- alpha-Al2O3 in R-3c, Cl on O's site next to Si on Al's site, charge +1, spin 1/2, about C1 symmetry: DD-PBE0 on HSE06 geometries (remark: this charge is never the stable one) N↑ − N↓ summed over all Al atoms 0.04 electrons, N↑ − N↓ summed over all Cl atoms 0.10 electrons, N↑ − N↓ summed over all O atoms 0.33 electrons, N↑ − N↓ summed over all Si atoms 0.52 electrons
- wurtzite AlN in #186, C at the N position adjacent to Mg at the Al position, spin-1/2 center with charge +1 and roughly C1 symmetry: PBEsol on HSE06 geometries (remark: this charge is never the stable one) N↑ − N↓ summed over all Al atoms 0.10 electrons, N↑ − N↓ summed over all C atoms 0.60 electrons, N↑ − N↓ summed over all Mg atoms 0.04 electrons, N↑ − N↓ summed over all N atoms 0.26 electrons